Simulation summary

Crystal & Symmetry & Theory & Mixing enthalpy with respect to Cm LiCdInSe$_3$ and Cm LiCdInTe$_3$ [meV/atom] \\
\hline
LiCdInTeSe$_2$ & P1, #1 & r2SCAN+D4 & 1.043 \\